Computed values

Crystal	Space group	Functional	Result
huntite-type YGa3(BO3)4	-	r2SCAN	gap slope with pressure 63.0 meV/GPa; theoretical gap slope with log volume -11.8 eV; hydrostatic bulk modulus 188 GPa
tetragonal MgFeCrO4	No. 91	r²SCAN+U	gap slope with pressure -6.8 meV/GPa; theoretical gap slope with log volume 1.22 eV; theoretical least direct gap slope with log volume 1.22 eV; log moment slope with log volume 0.16; hydrostatic bulk modulus 180 GPa
CrTi(PO4)3	P1	r²SCAN+U	gap slope with pressure 63.6 meV/GPa; theoretical gap slope with log volume -3.69 eV; theoretical least direct gap slope with log volume -3.69 eV; log moment slope with log volume 1.99; hydrostatic bulk modulus 58.1 GPa
tetragonal Al2AsSe4	No. 126	r²SCAN+rVV10	gap slope with pressure 5.2 meV/GPa; theoretical gap slope with log volume -0.15 eV; theoretical least direct gap slope with log volume -1.91 eV; hydrostatic bulk modulus 28.7 GPa
monoclinic ordered SnSe0.5S1.5	No. 8	r²SCAN+rVV10	gap slope with pressure -6.7 meV/GPa; theoretical gap slope with log volume 0.16 eV; theoretical least direct gap slope with log volume -0.68 eV; hydrostatic bulk modulus 24.7 GPa
monoclinic C9H10BF3N3P	No. 4	r²SCAN+rVV10	gap slope with pressure -195 meV/GPa; theoretical gap slope with log volume 2.26 eV; theoretical least direct gap slope with log volume 2.16 eV; hydrostatic bulk modulus 11.6 GPa
C10H14N2O4S	P-1	r²SCAN+rVV10	gap slope with pressure -81.6 meV/GPa; theoretical gap slope with log volume 0.70 eV; theoretical least direct gap slope with log volume 0.30 eV; hydrostatic bulk modulus 8.6 GPa
monoclinic Cs6AlSb3	No. 11	r²SCAN+rVV10	gap slope with pressure 219 meV/GPa; theoretical gap slope with log volume -3.33 eV; theoretical least direct gap slope with log volume -3.64 eV; hydrostatic bulk modulus 15.2 GPa
orthorhombic BaSi6N8	No. 44	r2SCAN	gap slope with pressure 1.9 meV/GPa; theoretical gap slope with log volume -0.33 eV; hydrostatic bulk modulus 171 GPa
BaCu4VO(PO4)4	P4212	r²SCAN+U	gap slope with pressure 32.0 meV/GPa; theoretical gap slope with log volume -2.42 eV; theoretical least direct gap slope with log volume -2.51 eV; log moment slope with log volume 0.00; hydrostatic bulk modulus 75.6 GPa
Ba6Ru3O12Cl2	P-3m1	r2SCAN	gap slope with pressure -8.4 meV/GPa; theoretical gap slope with log volume 0.50 eV; theoretical least direct gap slope with log volume 0.36 eV; log moment slope with log volume 0.20; hydrostatic bulk modulus 59.9 GPa
trigonal Ag2Cr2TiSe6	No. 162	r2SCAN	gap slope with pressure -29.8 meV/GPa; theoretical gap slope with log volume 1.90 eV; log moment slope with log volume 0.33; hydrostatic bulk modulus 63.8 GPa
triclinic K2Fe(SO4)2·2H2O	No. 2	r²SCAN+U	gap slope with pressure -5.0 meV/GPa; theoretical gap slope with log volume 0.16 eV; theoretical least direct gap slope with log volume 0.13 eV; log moment slope with log volume 0.01; hydrostatic bulk modulus 32.5 GPa
C4H6ON2S2	P-1	r²SCAN+rVV10	gap slope with pressure -59.7 meV/GPa; theoretical gap slope with log volume 0.63 eV; theoretical least direct gap slope with log volume 0.63 eV; hydrostatic bulk modulus 10.6 GPa
Sn2TeS3	C2/m	r²SCAN+rVV10	gap slope with pressure -63.1 meV/GPa; theoretical gap slope with log volume 1.44 eV; theoretical least direct gap slope with log volume 0.40 eV; hydrostatic bulk modulus 22.8 GPa
rhombohedral CaMnO2	No. 166	r²SCAN+U	gap slope with pressure 25.8 meV/GPa; theoretical gap slope with log volume -3.52 eV; theoretical least direct gap slope with log volume -3.43 eV; log moment slope with log volume 0.08; hydrostatic bulk modulus 136 GPa